{"compound": "TiW3", "space_group": "Immm", "system": "(001) surface", "method": "r2SCAN", "remark": "on the TiW side of (001), with the saddle 0.56 eV below the gas", "dissociative adsorption barrier of gas-phase H2O (r2SCAN) [eV]": 0.00}
{"compound": "TiNb2C2", "space_group": "C2/c", "system": "(10-1) surface", "method": "r2SCAN", "remark": "on (10−1), with the saddle 0.97 eV below the gas", "dissociative adsorption barrier of gas-phase H2O (r2SCAN) [eV]": 0.00}
{"compound": "HfAu2", "space_group": "I4/mmm, no. 139", "system": "(0 0 1) slab", "method": "r2SCAN", "remark": "on (001), next to Au and Hf", "dissociative adsorption barrier of gas-phase H2O (r2SCAN) [eV]": 0.75, "r²SCAN barrier height ΔE‡ for dissociating adsorbed H2O [eV]": 1.00, "ETS(H2O dissociation, r²SCAN) [eV]": 0.75}
{"compound": "alpha-Ta2C", "space_group": "P-3m1, no. 164", "system": "(01-11) slab", "method": "r2SCAN", "remark": "on (01−11), with the saddle 0.67 eV below the gas", "dissociative adsorption barrier of gas-phase H2O (r2SCAN) [eV]": 0.00}
{"compound": "InTi3N2", "space_group": "P63/mmc, no. 194", "system": "(10-10) slab", "method": "r2SCAN", "remark": "on (10−10), with the saddle 0.35 eV below the gas", "dissociative adsorption barrier of gas-phase H2O (r2SCAN) [eV]": 0.00}
{"compound": "Mn8Ge", "space_group": "Fmmm, no. 69", "system": "(0 1 0) slab", "method": "r2SCAN", "remark": "on the Mn side of (010), with the saddle 0.14 eV below the gas", "dissociative adsorption barrier of gas-phase H2O (r2SCAN) [eV]": 0.00}
{"compound": "Cu2MgO3", "space_group": "Pmmn, no. 59", "system": "(1 1 0) slab", "method": "the study of a molecule's splitting in DFT (r2SCAN, on a path from the gas that only a learned potential relaxed)", "remark": "on (110)", "dissociative adsorption barrier of gas-phase H2O (r2SCAN) [eV]": 0.00}
{"compound": "Pr5CoSb2", "space_group": "Pnma, no. 62", "system": "(0 1 1) slab", "method": "r2SCAN", "remark": "on (011), with the saddle 0.78 eV below the gas", "dissociative adsorption barrier of gas-phase H2O (r2SCAN) [eV]": 0.00}
{"compound": "Hf11N12", "space_group": "P-1", "system": "(2-30) surface", "method": "r2SCAN", "remark": "on (2−30), with the saddle 0.85 eV below the gas", "dissociative adsorption barrier of gas-phase H2O (r2SCAN) [eV]": 0.00}
{"compound": "Y4CoSe3", "space_group": "P2/c, no. 13", "system": "(1 2 1) slab", "method": "r2SCAN", "remark": "on (121), with the saddle 0.79 eV below the gas", "dissociative adsorption barrier of gas-phase H2O (r2SCAN) [eV]": 0.00}
{"compound": "V3N2", "space_group": "R-3c", "system": "(11-23) surface", "method": "r2SCAN", "remark": "on (11−23), with the saddle 1.00 eV below the gas", "dissociative adsorption barrier of gas-phase H2O (r2SCAN) [eV]": 0.00}
{"compound": "Hf2ZrAlN", "space_group": "Cmcm, no. 63", "system": "(1 3 0) slab", "method": "r2SCAN", "remark": "on (130), with the saddle 0.66 eV below the gas", "dissociative adsorption barrier of gas-phase H2O (r2SCAN) [eV]": 0.00}
{"compound": "D019 Mn3Ge", "system": "(0001) slab", "method": "r2SCAN", "remark": "on (0001), next to Mn", "dissociative adsorption barrier of gas-phase H2O (r2SCAN) [eV]": 0.17, "r²SCAN barrier height ΔE‡ for dissociating adsorbed H2O [eV]": 0.53, "ETS(H2O dissociation, r²SCAN) [eV]": 0.17, "energy of dissociatively adsorbed H2O with adjacent fragments, using the r²SCAN functional [eV]": -1.63}
{"compound": "WFeB", "space_group": "Pnma, no. 62", "system": "(2 1 0) slab", "method": "r2SCAN", "remark": "on (210), with the saddle 0.20 eV below the gas", "dissociative adsorption barrier of gas-phase H2O (r2SCAN) [eV]": 0.00}
{"compound": "ThNi2In", "space_group": "Pmma, no. 51", "system": "(0 1 0) slab", "method": "r2SCAN", "remark": "on the ThNi side of (010), with the saddle 0.79 eV below the gas", "dissociative adsorption barrier of gas-phase H2O (r2SCAN) [eV]": 0.00}
{"compound": "spinel Cu2GeO4", "space_group": "I41/amd", "system": "(112) surface", "method": "the study of a molecule's splitting in DFT (r2SCAN, on a path from the gas that only a learned potential relaxed)", "remark": "on (112)", "dissociative adsorption barrier of gas-phase H2O (r2SCAN) [eV]": 0.00}
{"compound": "Ta4W2Mo3", "space_group": "P-3m1, no. 164", "system": "(11-20) slab", "method": "r2SCAN", "remark": "on (11−20), with the saddle 0.44 eV below the gas", "dissociative adsorption barrier of gas-phase H2O (r2SCAN) [eV]": 0.00}
{"compound": "ZrAuZn", "space_group": "P63/mmc", "system": "(0001) surface", "method": "r2SCAN", "remark": "on (0001), with the saddle 0.56 eV below the gas", "dissociative adsorption barrier of gas-phase H2O (r2SCAN) [eV]": 0.00}
{"compound": "Mn5B3", "space_group": "I4/mcm, no. 140", "system": "(0 0 1) slab", "method": "r2SCAN", "remark": "on (001), with the saddle 0.27 eV below the gas", "dissociative adsorption barrier of gas-phase H2O (r2SCAN) [eV]": 0.00}
{"compound": "L12 TmIn3", "system": "(1 1 1) slab", "method": "r2SCAN", "remark": "on (111), with the saddle 0.09 eV below the gas", "dissociative adsorption barrier of gas-phase H2O (r2SCAN) [eV]": 0.00}
{"compound": "Ni5SiB", "space_group": "P4/nbm, no. 125", "system": "(1 0 1) slab", "method": "r2SCAN", "remark": "on (101), next to Ni", "dissociative adsorption barrier of gas-phase H2O (r2SCAN) [eV]": 0.03, "r²SCAN barrier height ΔE‡ for dissociating adsorbed H2O [eV]": 0.72, "ETS(H2O dissociation, r²SCAN) [eV]": 0.03, "energy of dissociatively adsorbed H2O with adjacent fragments, using the r²SCAN functional [eV]": -1.44}
{"compound": "γ′-TiCo3", "system": "(1 1 1) slab", "method": "r2SCAN", "remark": "on (111), with the saddle 0.59 eV below the gas", "dissociative adsorption barrier of gas-phase H2O (r2SCAN) [eV]": 0.00}
{"compound": "HfZrIr", "space_group": "Fmmm, no. 69", "system": "(1 1 1) slab", "method": "r2SCAN", "remark": "on (111), with the saddle 0.94 eV below the gas", "dissociative adsorption barrier of gas-phase H2O (r2SCAN) [eV]": 0.00}
{"compound": "δ′-Ti2N", "system": "(1 0 0) slab", "method": "the study of a molecule's splitting in DFT (r2SCAN, on a path from the gas that only a learned potential relaxed)", "remark": "on (100)", "dissociative adsorption barrier of gas-phase H2O (r2SCAN) [eV]": 0.00}
{"compound": "Ti2W", "space_group": "C2/m", "system": "(001) surface", "method": "r2SCAN", "remark": "on (001), with the saddle 0.85 eV below the gas", "dissociative adsorption barrier of gas-phase H2O (r2SCAN) [eV]": 0.00}
{"compound": "NP-LaPdSn", "system": "(1 0 1) slab", "method": "r2SCAN", "remark": "on (101), with the saddle 0.87 eV below the gas", "dissociative adsorption barrier of gas-phase H2O (r2SCAN) [eV]": 0.00}
{"compound": "GaTi3N2", "space_group": "P63/mmc, no. 194", "system": "(10-10) slab", "method": "r2SCAN", "remark": "on (10−10), with the saddle 0.46 eV below the gas", "dissociative adsorption barrier of gas-phase H2O (r2SCAN) [eV]": 0.00}
{"compound": "HfZr4N4", "space_group": "I4/m, no. 87", "system": "(0 0 1) slab", "method": "r2SCAN", "remark": "on (001), with the saddle 0.54 eV below the gas", "dissociative adsorption barrier of gas-phase H2O (r2SCAN) [eV]": 0.00}
{"compound": "MoSi2-type Hf2Cu", "space_group": "I4/mmm", "system": "(110) surface", "method": "r2SCAN", "remark": "on (110), with the saddle 1.01 eV below the gas", "dissociative adsorption barrier of gas-phase H2O (r2SCAN) [eV]": 0.00}
{"compound": "CuSn4S8", "space_group": "F-43m, no. 216", "system": "(1 0 0) slab", "method": "r2SCAN", "remark": "on (100), O next to Sn, H to S", "dissociative adsorption barrier of gas-phase H2O (r2SCAN) [eV]": 0.14, "r²SCAN barrier height ΔE‡ for dissociating adsorbed H2O [eV]": 0.74, "ETS(H2O dissociation, r²SCAN) [eV]": 0.14, "energy of dissociatively adsorbed H2O with adjacent fragments, using the r²SCAN functional [eV]": -0.27}
{"compound": "Ta3Ge", "space_group": "P42/n", "system": "(110) surface", "method": "r2SCAN", "remark": "on (110), with the saddle 0.58 eV below the gas", "dissociative adsorption barrier of gas-phase H2O (r2SCAN) [eV]": 0.00}
{"compound": "LuNi5", "space_group": "P6/mmm, no. 191", "system": "(0001) slab", "method": "r2SCAN", "remark": "on the LuNi2 side of (0001), with the saddle 0.44 eV below the gas", "dissociative adsorption barrier of gas-phase H2O (r2SCAN) [eV]": 0.00}